Calculated properties

DFT (PBE) predicts that B1 scandium monosulphide has a density of electronic states g(E) within roughly 0.2 eV on either side of the Fermi level of 0.543 states/eV per atom, an average vF of 7.135 10⁵ m/s, a direction-averaged Drude plasma frequency of 6.513 eV and a ⟨ρλ⟩ (orientational average) of 8.701 10⁻¹⁶ Ω m².
r²SCAN+D4 gives SrCdZnAs₂ (P3m1) ((0001) plane strained biaxially by +3%, remaining dimensions unchanged) a strain energy of 17.78 meV/atom and a mean in-plane normal stress in the tension-positive convention of 3.658 GPa.
SevenNet-0 (machine-learned potential) predicts that InGaNAs (I2₁2₁2₁) has a bulk modulus B of 62 GPa.
r2SCAN meta-GGA predicts that L12 NbRu₃ has an elastic stiffness coefficient c44 of 178.7 GPa, a Voigt-Reuss-Hill Poisson ratio ν_VRH of 0.296, a longitudinal acoustic velocity (polycrystalline average) of 6.410 km/s, a transverse elastic wave velocity in the polycrystal of 3.447 km/s and a θD^el of 469.4 K.
DFT (PBE) predicts that Ga₃PAs₂ (P3m1) ((0001) plane strained biaxially by +1%) has a unit-cell edge length a of 4.045 angstrom, a c-axis length of 9.770 angstrom, a D_calc of 4.676 g/cm^3, an average nearest-neighbor distance ⟨dNN⟩ of 2.445 angstrom, a minimum first-shell coordination distance d_min of P of 2.389 angstrom and a d_max from P to its first coordination shell of 2.450 angstrom.
DFT (PBEsol) predicts that HgZnSSe (R3m) (+3% biaxial strain in the (0001) plane) has a cell volume per atom of 24.7 Å³ per atom.
PET-OMat-S (machine-learned potential) predicts that tungstic oxide (P4/nmm) (remark: doubtful) has an E − E(P4̄21m) of -0.29 meV/atom.
GLLB-SC gives ordered W₀.₅Mo₀.₅Te₂ (P6̄m2) a computed energy gap of 0.97 eV.
DFT-LDA predicts that oP10-iron tetraboride (under an applied pressure of 2.5 GPa) has a density of electronic states g(E) within roughly 0.2 eV on either side of the Fermi level of 0.332 states/eV per atom.
TPSS gives ordered AlAs₀.₅Sb₀.₅ (R3m) ((112̄0) plane strained biaxially by +1%) a cell volume per atom of 26.9 Å³ per atom.
r2SCAN meta-GGA predicts that vanadium aluminium carbide MAX phase (P6₃/mmc) has a unit-cell edge length a of 2.887 angstrom, a c-axis length of 13.12 angstrom, a D_calc of 4.940 g/cm^3 and an average nearest-neighbor distance ⟨dNN⟩ of 2.189 angstrom. Experimentally, it has a = 2.91, c = 13.1 Å (MAX phase, single crystal) and a density of 4.87 g/cm³ (MAX phase, single crystal, theoretical density from lattice constants).
DFT (PBE) gives hafnium monophosphide (P6₃/mmc) a D_calc of 9.428 g/cm^3, an average nearest-neighbor distance ⟨dNN⟩ of 2.646 angstrom, a unit-cell edge length a of 3.644 angstrom, a c-axis length of 6.417 angstrom and a mean bond length between the P site and its 6 nearest neighbours of 2.646 angstrom. Experimentally, HfP (hexagonal, P63/mmc) has a density of 9.78 g/cm³ (theoretical (X-ray) density).